DFT results

Crystal; Symmetry; System; Theory; Remark; Isotropic component of the aluminum-27 hyperfine interaction [MHz]; b(²⁷Al) = (A_∥ − A_iso)/2 [MHz]
alpha-Al2O3; R-3c; N on O's site, charge 0, spin 1/2, about C2 symmetry, nucleus: Al with 5 O at 1.86 to 2.00 Å and 1 N at 1.89 Å, 1.89 Å from the atom with the most spin, mean of 2 alike; DD-PBE0 on HSE06 geometries; the isotropic part lacks core polarization; -20.9; 1.71